Calculated properties

[HSE06] ZnMoN₂ (zinc molybdenum nitride) (No. 194): calculated lowest direct bandgap = 2.383 eV
[r2SCAN] Sr-Mg-Ag compound SrMgAg₅, (100)-oriented slab, thickness of about 7 Å, with substitution of the outermost Ag by Au (remark: doubtful): density of states N(E) averaged over approximately E_F ± 0.2 eV = 0.402 states/eV per atom
[r2SCAN] Y2Pt6Al, (001) film, about 12 Å thick (on the ordered crystal's own axes), with Cu for the outermost Pt: density of states N(E) averaged over approximately E_F ± 0.2 eV = 0.407 states/eV per atom
[HSE06] Rb₃SbF₆ (No. 146), S dopant on a F site (SF) (site 1 of 2), sublattice concentration 1/24: calculated widest band gap in the vicinity of the Fermi level = 2.360 eV, calculated E_gap (HOMO-LUMO) = 1.452 eV, net μ_spin per cell = 1 μB, maximum atom-resolved spin moment = 0.320 μB
[HSE06+D3] MoSeTe (No. 58), two-dimensional crystal, layer number N = 1: calculated lowest direct bandgap = 1.838 eV
[PBEsol] beta-W-type Nb₃In, Hg dopant on an In site (HgIn), sublattice concentration 1/8: substitution energy E_sub = 0.29 eV
[r2SCAN] Mg-Pd-Ga-Al compound Mg₃PdGa₂Al₃ (No. 157), neutral Mg vacancy (VMg), supercell size: 27 atoms: avg. 1NN radial relaxation around the defect (+ outward, − inward) = -0.048 angstrom, maximum host-atom displacement = 0.123 angstrom
[r2SCAN+D3(BJ)-ATM] K₆CuSi₂O₈ (No. 2): maximum atom-resolved spin moment = 0.609 μB
[MACE-MPA-0 (machine-learned potential)] Ti-In compound Ti₅In₃ (No. 193), Al dopant on an In site (AlIn), sublattice concentration 1/12: substitution energy E_sub = -0.59 eV
[SevenNet-0 (machine-learned potential)] La-Cd-Ga compound La₂Cd₃Ga₂ (No. 12): V/N = 25.0 Å³ per atom
[HSE12] KTe (potassium telluride) (No. 194), (112̄0) surface, slab thickness = 13.9 Å: calculated lowest direct bandgap = 1.791 eV
[PET-OMat-S+D3(BJ) (machine-learned potential)] AuGaS₂ (gold gallium sulfide) (No. 72): incompressibility = 30 GPa
[LDA] CaPb2Te3 (Immm), (010) surface, 9.6 Å film: electron affinity (EA) = 3.89 eV
[optB88-vdW] Cs₂TiF₆ (cesium titanium fluoride) (No. 225), (110) surface, slab thickness = 12.7 Å: calculated lowest direct bandgap = 4.872 eV
[HSE06] SrTiO₃ (strontium titanium oxide) (No. 11), (010) surface, slab thickness = 3.8 Å: calculated E_gap = 5.11 eV; vs observed: bulk SrTiO3 (perovskite): band gap = 3.2 eV (approximate value)
[HISS] Zr-Sn compound Zr₂Sn (No. 140), (101) surface, slab thickness = 10.9 Å: density of states N(E) averaged over approximately E_F ± 0.2 eV = 0.470 states/eV per atom
[r2SCAN+D3(BJ)] W2S3Te (R3m): incompressibility = 58 GPa
[PBEsol] Ta-Pd-Al compound TaPd₅Al (No. 123), neutral Al vacancy (VAl), supercell size: 28 atoms: density of states N(E) averaged over approximately E_F ± 0.4 eV = 0.217 states/eV per atom
[r2SCAN] Nb-Zn-Ga compound NbZnGa (No. 129), (100) surface, slab thickness = 3.7 Å: average nearest-neighbor distance = 2.635 angstrom, slab thickness between the outermost nuclei = 2.408 angstrom, shortest interatomic distance d_min = 2.610 angstrom
[HSE06] Ra2LuMoO6 (Fm-3m), (110) surface, 11.8 Å film (remark: doubtful: it includes the strain energy of another functional's geometry): surface energy = 1.14 J/m2
[PBEsol+SOC] BaSrUNiO6 (F-43m): calculated E_gap = 0.62 eV
[HSE06] Pd-Ag compound Pd₂Ag₅ (No. 12), Cu dopant on an Ag site (CuAg) (site 1 of 3), sublattice concentration 1/20 (remark: doubtful: it includes the strain energy of another functional's geometry): substitution energy E_sub = 0.17 eV
[r2SCAN+D3(BJ)] orthorhombic Cu₂ZnSiS₄, Ga dopant on a Cu site (GaCu), x_Ga = 12.5%: calculated widest band gap in the vicinity of the Fermi level = 1.510 eV, calculated E_gap (HOMO-LUMO) = 1.510 eV; vs observed: undoped Cu2ZnSiS4 (orthorhombic, wurtzite-derived, Pmn21): band gap = 3.04 eV
[r2SCAN] InPd₄Sb₃ (indium palladium antimonide) (No. 44), (010) surface, slab thickness = 11.2 Å (remark: doubtful: the cells may differ in a second way, such as a distortion that only some of them made, so their differences needn't come from the stated change): slab thickness between the outermost nuclei = 11.08 angstrom